DFT results

r²SCAN+U shifted to the HSE06 gap gives Cr4OF11 (P2) a computed optical absorption onset relative to Eg of 0.46 eV, a lowest photon energy with direct absorption coefficient α_dir ≥ 10 μm⁻¹ of 3.10 eV, an α_dir(589 nm) of 0.00 per μm and an ideal PCE at 0.5 μm absorber thickness (direct transitions only) of 4.4 %.
r²SCAN shifted to the HSE06 gap predicts that NaTiVS4 (Cm) has a computed optical absorption onset relative to Eg of 0.04 eV, a lowest photon energy with direct absorption coefficient α_dir ≥ 10 μm⁻¹ of 1.13 eV, an α_dir(589 nm) of 37 per μm and an ideal PCE at 0.5 μm absorber thickness (direct transitions only) of 31.0 %.
r²SCAN shifted to the HSE06 gap gives Sc2Se3 (C2/m) a computed optical absorption onset relative to Eg of 0.97 eV, a lowest photon energy with direct absorption coefficient α_dir ≥ 10 μm⁻¹ of 2.63 eV, an α_dir(589 nm) of 0.00 per μm and an ideal PCE at 0.5 μm absorber thickness (direct transitions only) of 8.8 %.
r²SCAN shifted to the HSE06 gap gives ZnCu2SiTe2Se2 (C2) a computed optical absorption onset relative to Eg of 0.07 eV, a lowest photon energy with direct absorption coefficient α_dir ≥ 10 μm⁻¹ of 2.22 eV, an α_dir(589 nm) of 7.0 per μm and an ideal PCE at 0.5 μm absorber thickness (direct transitions only) of 30.5 %.
r²SCAN shifted to the HSE06 gap gives Na3CrN3 (Cmc21) a computed optical absorption onset relative to Eg of 0.29 eV, a lowest photon energy with direct absorption coefficient α_dir ≥ 10 μm⁻¹ of 1.72 eV and an ideal PCE at 0.5 μm absorber thickness (direct transitions only) of 23.9 %.
r²SCAN+U shifted to the HSE06 gap gives BiMnB2O6 (P-1) a computed optical absorption onset relative to Eg of 0.33 eV, a lowest photon energy with direct absorption coefficient α_dir ≥ 10 μm⁻¹ of 3.50 eV, an α_dir(589 nm) of 0.00 per μm and an ideal PCE at 0.5 μm absorber thickness (direct transitions only) of 7.0 %.
r²SCAN+U+rVV10 shifted to the HSE06 gap predicts that VTlSbI6 (P312) has a computed optical absorption onset relative to Eg of 0.13 eV, a lowest photon energy with direct absorption coefficient α_dir ≥ 10 μm⁻¹ of 2.80 eV, an α_dir(589 nm) of 0.00 per μm and an ideal PCE at 0.5 μm absorber thickness (direct transitions only) of 10.7 %.
r²SCAN+U+rVV10 shifted to the HSE06 gap predicts that CrFeO2Br2 (Pmm2) has a computed optical absorption onset relative to Eg of 0.54 eV, a lowest photon energy with direct absorption coefficient α_dir ≥ 10 μm⁻¹ of 3.21 eV, an α_dir(589 nm) of 0.00 per μm and an ideal PCE at 0.5 μm absorber thickness (direct transitions only) of 7.7 %.